DFT results

Q: What does r²SCAN+rVV10 give for Al9NbTi2 (space group Fmmm) (remark: doubtful: it includes the strain energy of another functional's geometry)?
A: The enthalpy of mixing ΔH_mix from the I4/mmm end members TiAl3 and NbAl3 is 0.164 meV atom⁻¹.